Computed values

vdW-DF3-opt1 run on hexagonal close-packed elemental tantalum finished: average DOS within approximately ±0.4 eV of the Fermi level = 1.291 states/eV per atom
LDA run on ordered Pd2AgZn0.5Hg0.5 [P4/mmm], 1:1 superlattice finished: average DOS within approximately ±0.4 eV of the Fermi level = 0.277 states/eV per atom
HSE06 run on CaYPd4Si2P2 [P4mm], 1:1 superlattice finished: average DOS within approximately ±0.4 eV of the Fermi level = 0.303 states/eV per atom
vdW-DF-C09 run on TaVIr2 [P4/mmm], 4:4 superlattice finished: average DOS within approximately ±0.4 eV of the Fermi level = 0.947 states/eV per atom
HISS run on ordered LaAuAl0.5In0.5Ga2 [Pmm2], 2:2 superlattice finished: average DOS within approximately ±0.4 eV of the Fermi level = 0.212 states/eV per atom
r²SCAN run on InSn [P-6m2], 1:1 superlattice finished: average DOS within approximately ±0.4 eV of the Fermi level = 0.518 states/eV per atom
vdW-DF-cx run on Hf3Zr3GeBi2 [P-6], 1:1 superlattice finished: average DOS within approximately ±0.4 eV of the Fermi level = 0.791 states/eV per atom
LDA run on SnSi4C [Cm] finished: average DOS within approximately ±0.4 eV of the Fermi level = 0.161 states/eV per atom
GGA-PBEsol run on NbFeCo4 [F-43m] finished: average DOS within approximately ±0.4 eV of the Fermi level = 1.262 states/eV per atom, near-E_F spin polarization = -54.46 %, maximum site-projected spin moment = 2.639 Bohr magnetons
vdW-DF2 run on MgCo2Zn3Sn2 [P3m1] finished: average DOS within approximately ±0.4 eV of the Fermi level = 0.487 states/eV per atom
AM05 run on ordered YSi1.5Ge1.5 [Amm2], 1:1 superlattice finished: average DOS within approximately ±0.4 eV of the Fermi level = 0.336 states/eV per atom
r²SCAN run on V2FeRu [Pmma], 4 + 4 superlattice (remark: doubtful) finished: average DOS within approximately ±0.4 eV of the Fermi level = 1.003 states/eV per atom, near-E_F spin polarization = 27.70 %, maximum site-projected spin moment = 2.078 Bohr magnetons
r²SCAN run on NaLiTiCrSe4 [P2], 2:2 superlattice (remark: doubtful) finished: average DOS within approximately ±0.4 eV of the Fermi level = 0.281 states/eV per atom
r²SCAN-L run on TaSe2 (tantalum(IV) selenide) [R-3m] finished: average DOS within approximately ±0.4 eV of the Fermi level = 0.492 states/eV per atom
r²SCAN run on TaRhCuPt3 [R3m] finished: average DOS within approximately ±0.4 eV of the Fermi level = 0.725 states/eV per atom
rev-vdW-DF2 run on TaSeS [R3m], 2:2 superlattice finished: average DOS within approximately ±0.4 eV of the Fermi level = 0.486 states/eV per atom
AM05 run on A15 vanadium-gallium finished: average DOS within approximately ±0.4 eV of the Fermi level = 1.462 states/eV per atom, near-E_F spin polarization = -4.04 %, maximum site-projected spin moment = 0.175 Bohr magnetons
r²SCAN+rVV10 run on TiNiPt2AlGa [Pmm2], 1:1 superlattice finished: average DOS within approximately ±0.4 eV of the Fermi level = 0.631 states/eV per atom
AM05 run on Cr2Ga [I4/mmm] finished: average DOS within approximately ±0.4 eV of the Fermi level = 0.792 states/eV per atom
GGA-PBEsol run on ZrVCN [Pmma] finished: average DOS within approximately ±0.4 eV of the Fermi level = 0.507 states/eV per atom, highest phonon frequency at q = 0 for the cell used in the calculation = 768.3 cm-1
v2-sregTM run on Pt2AgGa [P4/mmm] finished: average DOS within approximately ±0.4 eV of the Fermi level = 0.248 states/eV per atom
WC run on ordered Nb2Te2Se0.5S0.5 [Cm], 1:1 superlattice finished: average DOS within approximately ±0.4 eV of the Fermi level = 0.405 states/eV per atom
WC run on LaNbVSi2C [P4/mmm], 2:2 superlattice finished: average DOS within approximately ±0.4 eV of the Fermi level = 0.611 states/eV per atom
r²SCAN run on La2Y2PTeSe2 [Pm], 1:1 superlattice finished: average DOS within approximately ±0.4 eV of the Fermi level = 0.417 states/eV per atom